Simulation summary

PET-OMAD-S (machine-learned potential) predicts that an isolated sheet of GeSb4Se4SnTe4 has a mixing energy relative to isostructural SnGeSb4Te8 and SnGeSb4Se8 sheets of 14.90 meV atom⁻¹. PET-OMAD-S (machine-learned potential) gives a sheet of SnGeSb4Te2Se6 a mixing energy relative to isostructural SnGeSb4Te8 and SnGeSb4Se8 sheets of 24.40 meV atom⁻¹.